First-principles data

The reaction Mo(NtBu)2(NMe2)* + H2 → MoH(NtBu)(NHtBu)(NMe2)* on β-Si3N4(0001) with 6.0 OH and 6.0 NH per nm², carrying the product of O-H* + Mo(NtBu)2(NMe2)2 → O-Mo(NtBu)2(NMe2)* + HNMe2 (1.50 nm² cell) was studied in r2SCAN+rVV10 (remark: the precursor's own reaction is doubtful; the slab has a lower form), where its Bader charge of the reacting Mo atom at the transition state equals 2.31 e and its Bader charge of the reacting N atom at the transition state equals -1.16 e.